Simulation summary

When tetragonal Fe4GaAl5 (space group P4/mmm, No. 123) is calculated with SevenNet-0 (machine-learned potential) (remark: doubtful: it relaxed to a cell whose proportions differ from the given one's by over 8%; without LO-TO splitting), the top zone-centre optical mode is 281 cm⁻¹.
When tetragonal CaIn2Ir4Sn4 (space group I-42m, No. 121) is calculated with DFT-PBEsol (remark: without LO-TO splitting), the top zone-centre optical mode is 241 cm⁻¹.
When orthorhombic Ti2VO4 (space group Fdd2, No. 43) is calculated with DFT-PBEsol (remark: without LO-TO splitting), the top zone-centre optical mode is 566 cm⁻¹.
When KTlCu2Cl4 (space group I222) is calculated with PET-OMat-S (machine-learned potential) (remark: without LO-TO splitting), the top zone-centre optical mode is 377 cm⁻¹.
When orthorhombic Ta5Co (space group Cmmm, No. 65) is calculated with DFT-PBEsol (remark: without LO-TO splitting), the top zone-centre optical mode is 195 cm⁻¹.
When trigonal In2PSb (space group P-3m1, No. 164) is calculated with DFT-PBEsol (remark: without LO-TO splitting), the top zone-centre optical mode is 223 cm⁻¹.
When orthorhombic Nb2Ni2GeSi (space group Pmc21, No. 26) is calculated with DFT-PBEsol (remark: without LO-TO splitting), the top zone-centre optical mode is 418 cm⁻¹.
When monoclinic Ca3Pd4Bi2 (space group C2/m, No. 12) is calculated with PET-OMat-S (machine-learned potential) (remark: without LO-TO splitting), the top zone-centre optical mode is 198 cm⁻¹.
When monoclinic MgZnGa (space group C2/m, No. 12) is calculated with DFT-PBEsol (remark: without LO-TO splitting), the top zone-centre optical mode is 230 cm⁻¹.
When cubic TiNbWAl (space group F-43m, No. 216) is calculated with DFT-PBEsol (remark: without LO-TO splitting), the top zone-centre optical mode is 328 cm⁻¹.
We ran DFT-PBEsol on rhombohedral In3Ga2PSb4 (space group R3m, No. 160) (remark: without LO-TO splitting) and found that its top zone-centre optical mode is 298 cm⁻¹.
When tetragonal InBN2 (space group I-42d, No. 122) is calculated with SevenNet-0+D3(BJ) (machine-learned potential) (remark: without LO-TO splitting), the top zone-centre optical mode is 804 cm⁻¹.
When Ti2MoGe2Si4 (space group C222) is calculated with PET-OMat-S (machine-learned potential) (remark: without LO-TO splitting), the top zone-centre optical mode is 390 cm⁻¹.
When tetragonal SrCo2GeP (space group I4mm, No. 107) is calculated with DFT-PBEsol (remark: without LO-TO splitting), the top zone-centre optical mode is 398 cm⁻¹.
We ran PET-OMAD-S (machine-learned potential) on monoclinic Tl2ZrSe3 (space group P21/m, No. 11) (remark: without LO-TO splitting) and found that its top zone-centre optical mode is 220 cm⁻¹.
When monoclinic Zr2Ti2N3 (space group C2/m, No. 12) is calculated with MACE-MPA-0 (machine-learned potential) (remark: without LO-TO splitting), the top zone-centre optical mode is 512 cm⁻¹.
When tetragonal BaAuZn2Si (space group I4mm, No. 107) is calculated with PET-OMat-S (machine-learned potential) (remark: without LO-TO splitting), the top zone-centre optical mode is 238 cm⁻¹.
We ran DFT-PBEsol on tetragonal AgZn2Ga (space group P4/mmm, No. 123) (remark: without LO-TO splitting) and found that its top zone-centre optical mode is 192 cm⁻¹.
When triclinic Pt4Cu5Al (space group P-1, No. 2) is calculated with MACE-MPA-0 (machine-learned potential) (remark: without LO-TO splitting), the top zone-centre optical mode is 290 cm⁻¹.
When tetragonal Ag3AsS4 (space group I-42m, No. 121) is calculated with DFT-PBEsol (remark: without LO-TO splitting), the top zone-centre optical mode is 349 cm⁻¹.
When Nb2Co3Cu (space group Ama2) is calculated with MACE-MPA-0 (machine-learned potential) (remark: without LO-TO splitting), the top zone-centre optical mode is 327 cm⁻¹.
We ran DFT-PBEsol on Y2ZrAs3 (space group I4/mmm) (remark: without LO-TO splitting) and found that its top zone-centre optical mode is 231 cm⁻¹.
We ran DFT-PBEsol on tetragonal LaMn2GeSi (space group I4mm, No. 107) (remark: without LO-TO splitting) and found that its top zone-centre optical mode is 380 cm⁻¹.
We ran DFT-PBEsol on tetragonal HfTiTaPd (space group P4mm, No. 99) (remark: without LO-TO splitting) and found that its top zone-centre optical mode is 245 cm⁻¹.